When the wet-etch step in which HF and H3O⁺ in water jointly break the Si-O bond of the SiO2 cluster model Si(OSiH3)2Cl-OSiH3 (3 additional explicit water molecules, 1 M preassociated etchant, associative pathway) is calculated with r2SCAN-D4/SMD//B3LYP-D4 (remark: this method missed its lab check; in ωB97M-V/SMD it lies below a neighboring minimum, so is no barrier from that side), the TS2 free energy referenced to the free reactants (H-transfer step, T = 25 °C) is 51.8 kJ mol⁻¹ and the relative Gibbs energy of TS3 (Si-O scission, 25 °C, separated reactants = 0) is 56.2 kJ mol⁻¹. When the aqueous reaction SiH3-OH + H3PO4 (Si-O bond cleavage) (associative pathway, 3 additional explicit waters, etchant concentration 1 mol/L) is calculated with DLPNO-CCSD(T)/CBS//B3LYP-D4 plus ωB97M-V/SMD solvation (remark: this method missed its lab check; no saddle was found, so a constrained structure stands in for it), the ΔG‡(TS2) with respect to the separated reactants for Si–O bond scission at 25 °C is 34.0 kJ mol⁻¹. When the aqueous cleavage of the Si-F bond of Si(OSiH3)3-F (a cluster model of fluorinated SiO2) by water (helped by NH4⁺) (associative pathway, 3 additional explicit waters, etchant concentration 1 mol/L) is calculated with ωB97M-V/SMD//B3LYP-D4 (remark: this method missed its lab check; in ωB97M-V/SMD it lies below a neighboring minimum, so is no barrier from that side), the TS2 free energy referenced to the free reactants (H-transfer step, T = 25 °C) is 58.4 kJ mol⁻¹. When the aqueous Si(OSiH3)2(OH)-OSiH3 + H2SO4 reaction (Si–O cleavage, SiO2 cluster model) (3 additional explicit water molecules, 1 M preassociated etchant, associative pathway) is calculated with LC-ωPBE-D3(BJ)/SMD//B3LYP-D4 (remark: this method missed its lab check; in ωB97M-V/SMD it lies below a neighboring minimum, so is no barrier from that side), the ΔG‡(TS2) with respect to the separated reactants for Si–O bond scission at 25 °C is 69.1 kJ mol⁻¹. When the aqueous cleavage of the Si-O bond of Si(NHSiH3)(OSiH3)(OH)-OSiH3 (a cluster model of silicon oxynitride) by HF (3 further explicit waters, etchant at 1 mol/L, associative path) is calculated with LC-ωPBE-D3(BJ)/SMD//B3LYP-D4 (remark: this method missed its lab check; in ωB97M-V/SMD it lies below a neighboring minimum, so is no barrier from that side), the TS2 free energy referenced to the free reactants (H-transfer step, T = 25 °C) is 42.9 kJ mol⁻¹ and the relative Gibbs energy of TS3 (Si-O scission, 25 °C, separated reactants = 0) is 48.3 kJ mol⁻¹. We ran ωB97M-V/SMD//B3LYP-D4 on the aqueous cleavage of the Si-As bond of SiH2(OH)-AsH2 (a cluster model of arsenic-doped silicon) by water (direct mechanism in pure water, no adduct, 3 extra explicit H2O) (remark: this method missed its lab check; in ωB97M-V/SMD it lies below a neighboring minimum, so is no barrier from that side) and found that its TS2 free energy referenced to the free reactants (H-transfer step, T = 25 °C) is 47.1 kJ mol⁻¹. When the aqueous-phase reaction of OH⁻ with the hydrogen-terminated Si10 cage that cleaves the SiF-Si bond at a corner representing the (111) surface (associative pathway, 3 additional explicit waters, etchant concentration 1 mol/L) is calculated with ωB97M-V/SMD//B3LYP-D4 (remark: this method missed its lab check; no saddle was found, so a constrained structure stands in for it), the Gibbs free energy of TS2 (Si–Si bond cleavage) relative to the separated reactants at 25 °C is 0.0 kJ mol⁻¹. We ran PBE0-D3(BJ)/SMD//B3LYP-D4 on the aqueous cleavage of the Si-O bond of SiH2(OSiH3)-OSiH3 (a cluster model of hydrogen silsesquioxane) by water (helped by H3PO4) (3 further explicit waters, etchant at 1 mol/L, associative path) (remark: this method missed its lab check; in ωB97M-V/SMD it lies below a neighboring minimum, so is no barrier from that side) and found that its relative Gibbs energy of TS2 (Si-O cleavage and H transfer, 25 °C, separated reactants = 0) is 66.2 kJ mol⁻¹. When the aqueous cleavage of the B-O bond of [B(OH)F2-OSiH3]⁻ (a cluster model of borosilicate glass) by HF2⁻ (3 further explicit waters, etchant at 1 mol/L, dissociative path) is calculated with ωB97M-V/C-PCM//B3LYP-D4 (remark: this method missed its lab check; no saddle was found, so a constrained structure stands in for it; continuum solvation is poor at so high a charge), the Gibbs energy of the B–F bond-forming transition state (TS2) at 25 °C measured from the reactants at infinite separation is 95.7 kJ mol⁻¹. When the aqueous cleavage of the Si-Si bond of SiH2(SiH3)-SiH3 (a cluster model of silicon) by HF2⁻ (3 further explicit waters, etchant at 1 mol/L, associative path) is calculated with ωB97M-V/SMD//B3LYP-D4 (remark: this method missed its lab check; no saddle was found, so a constrained structure stands in for it), the Gibbs free energy of TS2 (Si–Si bond cleavage) relative to the separated reactants at 25 °C is 104.5 kJ mol⁻¹. We ran ωB97M-V/C-PCM//B3LYP-D4 on the aqueous cleavage of the Si-O bond of Si-OH at a corner of the cage Si4O6, whose other corners bear H (a cluster model of SiO2) by HF with H3O⁺ (3 additional explicit water molecules, 1 M preassociated etchant, associative pathway) (remark: this method missed its lab check; in ωB97M-V/SMD it lies below a neighboring minimum, so is no barrier from that side) and found that its TS2 free energy referenced to the free reactants (H-transfer step, T = 25 °C) is 48.0 kJ mol⁻¹. When the aqueous cleavage of the Si-N bond of Si(OH)2-NH in the ring Si(OH)2NH(SiH2NH) (a cluster model of silicon nitride) by water (extra explicit H2O: 3, medium: pure water, mechanism: associative) is calculated with LC-ωPBE-D3(BJ)/SMD//B3LYP-D4 (remark: this method missed its lab check; in ωB97M-V/SMD it lies below a neighboring minimum, so is no barrier from that side), the Gibbs free energy of TS2 (Si–N bond cleavage with 3 H transfers) relative to the separated reactants at 25 °C is 31.5 kJ mol⁻¹.